r2SCAN meta-GGA predicts that YTiTaO₆ (yttrium titanium tantalate) [No. 14] has a density of 6.52 g/cm³, an energy above the convex hull of competing phases of -7 meV per atom and an E_coh per atom of 7.25 eV atom⁻¹.

r2SCAN meta-GGA gives AcWN3 [R3c] a density of 11.07 g/cm³ and an E_coh per atom of 6.37 eV atom⁻¹.